Calculated properties

According to RPBE, Ge diffusion along the coincidence interface of Ir(111) with Ti-terminated TiN(111) (matched at 16:13 surface cells, rotated by 13.9°, TiN strained by 0.8% and 0.8%) (remark: the same calculation in r2SCAN missed its lab check; an idealized interface) has an energy difference between substitutional Ge and the most stable state of Ge there of 0.00 eV.

According to PBEsol on rescaled r²SCAN geometries, an isolated [0001] wire in vacuum, 0.79 nm in diameter, of Ti in P63/mmc, No. 194 (13 atoms per repeat, 300 K, current along the wire) (remark: not checked against measurements; partly reconstructed from the ideal cut; a lower magnetic state may have been missed) has a G_ball of 2.80 G₀, a ballistic conductance per unit cross-sectional area of 0.457 ×10¹⁵ S/m², a ballistic conductance per unit area normalised by its bulk value of 0.619, an electrical conductivity normalized to the bulk value for the same constant relaxation time of 0.395 and a percentage of ballistic conductance carried by majority-spin electrons of 62 %.

At the r²SCAN+rVV10 level, the band of the antisymmetric deformation of CH3 bonded to Al (2 modes per cell) at the reacting site after the step O-H* + AlMe3 → O-AlMe2* + CH4 on hydroxylated monoclinic HfO2(-111) slab carrying 2.3 bridging and 2.3 terminal OH groups per square nanometer (1.3 nm² cell) (remark: such values missed their lab check in r2SCAN+rVV10; the product may have lower forms) shows a harmonic wavenumber of the lowest mode in the band of 1436 cm⁻¹ and a harmonic wavenumber of the highest mode in the band of 1443 cm⁻¹.

At the ωB97M-V/C-PCM//B3LYP-D4 level, Si-Cl cleavage in Si(SiH3)3-Cl by F⁻ (halogen-etched Si cluster model, aqueous) (1 further explicit water, etchant at 1 mol/L, associative path) (remark: this method missed its lab check; the change with temperature is unreliable; rough, as its top isn't a saddle; with so few waters the barrier may be far off) shows a log10 k (Eyring, per bond, k in s⁻¹, 80 °C, 1 M etchant) of 7.8.

According to r²SCAN on HSE06 geometries, a ruthenium dopant on a zirconium site in baddeleyite (O2Zr) (charge +2, spin 1, about C1 symmetry, nucleus: Ru with 7 O at 1.84 to 2.15 Å, part of the defect and with the most spin) (remark: not checked against measurements; the ground state is unsure) has a ¹⁰¹Ru NQCC (eQV_zz/h) of 108 MHz.

According to r²SCAN molecular dynamics, the recoil ejection of ZnBr from the surface of amorphous InGaZnO4 after 0.9 per nm² O-to-2 Br replacements on the bare surface (kick along the outward normal to the group ZnBr as a whole with ligands that it shared with its neighbours, which has 2 Zn-O, 1 Zn-Br and 1 Br-Zn bonds to the surface and whose Zn lies 1.53 Å below the highest atom, 1.16 nm² cell at 0 K, one trajectory after a recoil of 12.58 eV) (remark: a learned potential made the glass) has a ΔPE at 106.15 fs of 5.46 eV, a ΔPE at 130.15 fs of 6.54 eV, a ΔPE at 157.14 fs of 7.53 eV and a ΔPE at 187.14 fs of 7.69 eV.

At the DFT-PBEsol level, the band of the rock of CH3 bonded to C (mixed with the C-C stretch of CH2 bonded to C and Si; wag of CH2 bonded to C and Si; one mode per cell) at the reacting site after the step O-H* + O-Si(nPr)Cl2* → (O)2Si(nPr)Cl* + HCl (earlier: Si(nPr)Cl3 binds at O-H and loses Cl as HCl) on SiO2 (amorphous, surface OH: 4.1 nm⁻²) (1.5 nm² cell) (remark: not checked against measurements; one small patch, and a learned potential made the glass; the product may have lower forms) shows an absolute IR intensity A per cell (E-field perpendicular to the surface) of 0.3 km/mol.

According to LAK on r²SCAN geometries, a Zn atom (bonded to 4 O; to 5 O without the defect; 2.42 Å from the defect) at interstitial H (charge -1; as H on metal; nearest metals Zn at 1.6 Å, In at 1.9 Å, Zn at 2.4 Å, Zn at 2.5 Å and Ga at 2.9 Å) in amorphous multicomponent oxide with In, Ga and Zn cations in a mole ratio of 2:1:3 (remark: such values missed their lab check; a learned potential made the glass; usually not the lowest form at this charge) has a ⁶⁷Zn NMR quadrupolar coupling parameter C_Q of 21.0 MHz.

At the HSE06 on r²SCAN geometries level, an O atom (bonded to 1 In and 2 Ga; 3.47 Å from the defect) at interstitial H (charge -1; as H on metal; nearest metals Ga at 1.7 Å, In at 1.9 Å, Ga at 3.1 Å, Ga at 3.2 Å and In at 3.2 Å) in amorphous indium-gallium oxide (1:2 In:Ga) (remark: such values missed their lab check; a learned potential made the glass; usually not the lowest form at this charge; includes a lasting rearrangement of the glass) shows a ¹⁷O C_Q of 3.72 MHz.

According to rev-vdW-DF2, NH2 adsorbed on Ru(0001) with a precoverage of 9.8 CO nm⁻² (1.02 nm² cell) has a q_ads (Bader) of -0.22 e, a work function shift upon adsorption of -0.25 eV and a highest-frequency harmonic mode of the adsorbate of 3369 cm⁻¹.

At the LAK with a full core hole on r²SCAN geometries level, an O atom (neighbours Zn at 1.93 Å (which has 4 O), Zn at 2.00 Å (4 O), In at 2.10 Å (5 O), Zn at 2.16 Å (5 O); 2.53 Å from the defect) at an O vacancy (charge +2; the missing O was bonded to 3 In and 2 Zn; nearest metals In at 2.5 Å, In at 2.5 Å, Zn at 2.5 Å, In at 2.6 Å and Zn at 2.7 Å) in amorphous In-Zn oxide (In:Zn = 1:5) (1 eV broadening, energy scale calibrated to ZnO's measured peak) (remark: not checked against measurements; a learned potential made the glass) shows a peak absorption cross section at the oxygen K edge (1st peak out of 2) of 1.01 Mb and a σ_abs at O K-edge peak 2 of 2 of 0.98 Mb.

At the r²SCAN+rVV10//rev-vdW-DF2 level, the reaction AlH3(N(CH3)3)* → AlH2(N(CH3)3)* + H* on Al/Ir-terminated IrAl(110) precovered with 6.8 Cl per nm² (1.02 nm² cell) (remark: the same calculation in rev-vdW-DF2 missed its lab check on clean surfaces' barriers; it may split as it lands; the saddle has no imaginary mode on a rigid slab) shows an activation barrier relative to the adsorbed reactant of 0.08 eV.

At the G0W0@ωB97X-D3(BJ)//ωB97X-D3(BJ) level, gaseous (CF3CO)2O (name: trifluoroacetic anhydride) (remark: not checked against measurements) shows an EB of occupied level 21 (numbered from the HOMO, degenerate levels grouped) of 26.5 eV, an EB of occupied level 22 (numbered from the HOMO, degenerate levels grouped) of 33.6 eV, an EB of occupied level 23 (numbered from the HOMO, degenerate levels grouped) of 34.7 eV, an EB of occupied level 24 (numbered from the HOMO, degenerate levels grouped) of 36.5 eV and an EB of occupied level 25 (numbered from the HOMO, degenerate levels grouped) of 39.2 eV.

According to r²SCAN on HSE06 geometries, a molybdenum dopant on a titanium site in rutile O2Ti (charge +1, spin 1/2, about Cs symmetry, nucleus: O with 2 Ti at 1.95 to 2.01 Å and 1 Mo at 1.98 Å, 1.98 Å from the atom with the most spin, mean of 2 alike) (remark: its structure isn't quite that of the measured centre) has a ¹⁷O CQ of -1.58 MHz and a net spin within the atom's Voronoi cell of 0.039 electrons.

At the r²SCAN ΔSCF on r²SCAN+rVV10 geometries level, a Zr atom (in C9H17N2Zr; bonded to 2 N and 5 C, and to O of the surface) of the adsorbed product of the step O-H* + ZrCp(NMe2)3 → O-Zr(C5H5)(NMe2)2* + HNMe2 on Ge(100)(2×1) with 0.5 ML OH and 0.5 ML H paired on each dimer, with OH confined to one side of the row (coverage 0.78 per nm²) (remark: not checked against measurements; the product may have lower forms; less sure for a transition metal in a compound) shows a shift in Zr 3d5/2 binding energy from Zr bonded to 3 N and 5 C in gas-phase ZrCp(NMe2)3 of -0.27 eV, an initial-state part of the Zr 3d5/2 shift (relative to Zr bonded to 3 N and 5 C in gaseous ZrCp(NMe2)3) of 0.78 eV and a final-state (screening) part of the Zr 3d5/2 shift (relative to Zr bonded to 3 N and 5 C in gaseous ZrCp(NMe2)3) of -1.05 eV.

At the r²SCAN+rVV10 level, nitrogen- and chlorine-codoped monoclinic ZrO2, space group P21/c, with N on 1.56% and Cl on 1.56% of anion sites (stress-free, Zr32O62NCl cell) shows an effective CN of Cl of 3.2 and a mean bond length of chlorine atoms of 2.519 Å.

At the r²SCAN+rVV10 level, WF6/β-Si3N4(0001) with 6.0 Cl nm⁻² and 6.0 NH nm⁻² (coverage 0.67 per nm², intact) (remark: at best metastable, as a reacted form is lower in r2SCAN+rVV10) shows an adsorbate net charge from Bader analysis of -0.02 e and a shift in the local vacuum level above the surface upon adsorption of -0.03 eV.

According to r²SCAN on r²SCAN+rVV10 geometries, a C atom (bonded to 3 H and C) of intact adsorbed acetic acid on 4H-SiC (11-20), clean (coverage 0.93 per nm²) (remark: at best metastable, as a reacted form is lower) has a Q_Bader of C (ground state) of 0.03 e, a C Bader charge (core-hole state, incl. hole charge) of -1.10 e and a number of electrons gained by the adsorbate on core-hole formation from Bader analysis, which overestimates the charge transfer of 0.30.

According to TASK on r²SCAN geometries, GaAs (F-43m) with Y on 1.56% of the Ga sites (3.4×10²⁰ cm⁻³) (periodic array of neutral dopants, at the undoped r2SCAN lattice, no spin-orbit coupling) (remark: not checked against measurements) has a number of mobile carriers per dopant in the bands of the host of 0.00.

At the r²SCAN-D4/SMD//B3LYP-D4 level, Si–Si scission by aqueous N(CH3)4⁺/OH⁻ in SiH(SiH3)(OH)-SiH3 (Si cluster model) (3 further explicit waters, etchant at 1 mol/L, its parts already together, associative path) (remark: this method missed its lab check) shows a Gibbs free energy of the reactant complex relative to the separated reactants at 25 °C of -23.4 kJ/mol, a first transition-state free energy with respect to infinitely separated reactants (silicon–oxygen bond formation and hydrogen transfer, 25 °C) of 32.0 kJ/mol, a ΔG(INT1, adduct) at 25 °C relative to separated reactants of 13.0 kJ/mol, a ΔG(TS2, Si–Si cleavage) vs. separated reactants at 25 °C of 16.0 kJ/mol, a ΔG of the second intermediate vs. separated reactants (bond broken, new group bound to the center, 25 °C) of -10.8 kJ/mol and a TS3 free energy referenced to the free reactants (H transfer, 25 °C) of -18.6 kJ/mol.

According to transition-state theory on PBEsol, a single V adatom at a step running parallel to the close-packed rows of V(110) (remark: the same calculation in r2SCAN+rVV10 missed its lab check on barriers; functionals disagree on its spin; the prefactor is assumed, and may be tenfold off) has an exchange rate per path for step descent at 25 °C of 4e+08 s⁻¹, an exchange rate per path for step descent at 100 °C of 2.3e+09 s⁻¹, an exchange rate per path for step descent at 250 °C of 1.7e+10 s⁻¹ and an exchange rate per path for step descent at 400 °C of 5.1e+10 s⁻¹.

At the DFT (r2SCAN) level, diffusion of interstitial hafnium in N6Ta5 in P63/mcm, No. 193 shows a q_Bader(Hf) at the transition state of 2.14 e, a Hf magnetic moment at the saddle point of 0 Bohr magnetons, a defect relaxation volume in the saddle-point configuration of 16.1 Å³ and a shortest Hf-N interatomic distance at the saddle point of 1.99 Å.

According to optB88-vdW//rev-vdW-DF2, an adlayer of vtms on Al/Cu-terminated η2-CuAl(001) (axes b < c < a) (1.23 nm² cell, vtms: vinyltrimethylsilane, SiC5H12) (remark: not checked against measurements) has an average E_ads at 0.8 adsorbates/nm², negative for exothermic adsorption of -1.82 eV, an average E_ads at 1.6 adsorbates/nm², negative for exothermic adsorption of -1.86 eV, an average E_ads at 2.4 adsorbates/nm², negative for exothermic adsorption of -1.80 eV and an average E_ads at 3.2 adsorbates/nm², negative for exothermic adsorption of -1.43 eV.

According to DFT-PBEsol, the band of the Si-H stretch of SiH bonded to Ge and two Si (one mode per cell) beside the reacting site before the step PH3(g) → PH2* + H* (at two bonded surface atoms (bare Ge and bare Ge)) on otherwise H-terminated Si(110) (1.3 nm² cell) (remark: not checked against measurements) has an absolute IR intensity A per cell (E-field perpendicular to the surface) of 6.7 km/mol.

According to B3LYP-D4/C-PCM, the transition state in the aqueous oxidation of the Ge-Ge bond of Ge(GeH3)(OH)2-GeH3 (a cluster model of germanium) by Br2 (3 further explicit waters, etchant at 1 mol/L, one-step oxidation; at this point: 2 Ge-Br bonds form, Ge-Ge breaks and Br-Br breaks) has a Ge–Ge_LG distance (LG: leaving group) of 2.639 Å, an imag. freq. (abs. value) of 121 cm⁻¹, an internuclear distance of the nascent Ge–Br bond of 3.033 Å and an attack angle relative to the bond to the leaving group of 63 deg.

According to DFT (r2SCAN), an O atom (bonded to 3 Zn; 2.96 Å from the defect) at interstitial H (charge -1; as H on metal; nearest metals Ga at 1.6 Å, Zn at 1.8 Å, Zn at 3.0 Å, Ga at 3.4 Å and Ga at 3.4 Å) in amorphous gallium-zinc oxide (2:1 Ga:Zn) (remark: such values missed their lab check; a learned potential made the glass; usually not the lowest form at this charge) has a ¹⁷O C_Q of -2.41 MHz and an electric field gradient asymmetry parameter of 0.62.

At the hybrid DFT (HSE06) level, a tantalum dopant on a zinc site in ordered ZnSe0.25S0.75 in P-43m, No. 215 (an ordered alloy) shows a 0–0 transition energy for electron capture starting from charge state +2 of 1.89 eV, a reorganisation energy λ for electron capture by a centre of charge +2 of 0.32 eV, an average phonon energy ⟨ħω⟩ for electron trapping at a defect of charge +2 of 33 meV, a lower-bound estimate of the Huang–Rhys parameter S for electron trapping in charge state +2 of 9.9, a classical electron capture barrier ΔEb (initial charge +2) of 1.90 eV and a free-to-bound emission peak (radiative electron capture, initial q = +2) of 1.57 eV.

At the DFT (r2SCAN) level, iron diffusion by exchange with a vacancy in NiSi2 in Fm-3m, No. 225 (on Ni's site, paired with a vacancy of Ni) shows a net atomic charge of Fe from Bader analysis, lowest-energy state of -0.79 e, a magnetic moment of the iron atom in the minimum-energy configuration of 0 Bohr magnetons, a relaxation volume in the lowest-energy state of -11.0 Å³ and a d_min(Fe-Si) in the lowest-energy configuration of 2.30 Å.

According to DFT (r2SCAN), a V_As–H complex near the interface of Al2O3 with As-terminated GaAs(001) (0.7 Å into the GaAs from interface 1, the upper As-terminated (001) face of GaAs against Al2O3) (remark: one site in one model; includes a wider rearrangement of the stack; the defect moves or rebonds away from this site; not checked against measurements) has an E_bind(H) (isolated-atom reference, exothermic positive, EF = E_CBM of GaAs) of 3.21 eV.

At the hybrid DFT (HSE06) level, the oxygen–silicon complex (O_As–Si_As) in zinc-blende AsGa (charge -1, spin 1/2, about C1 symmetry, nucleus: Si with 4 Ga at 2.37 to 2.42 Å, part of the defect, 4.53 Å from the atom with the most spin) (remark: this charge is never the stable one) shows a net spin within the atom's Voronoi cell of 0.008 electrons and a p contribution to the site's PAW-sphere spin magnetisation of 0.003 electrons.

According to RPBE//r²SCAN+rVV10, the reaction Zr(OiPr)* + 3 F* → Zr vacancy + ZrF3(OiPr)(g) at a top Zr atom (originally bonded to 6 F) on (100) surface of β-ZrF4 (1.54 nm² cell) (remark: not checked against measurements) has an E_des of the etch product of 0.91 eV.

According to PBEsol on r²SCAN geometries, an Ru atom inserted into amorphous MgAl2O4 (charge 0, mean over cells' lowest sites) (remark: not checked against measurements; a learned potential made the glass) has a dissolution energy relative to bulk Ru of 4.34 eV and a solution energy with a gas-phase Ru atom as reference of -3.43 eV.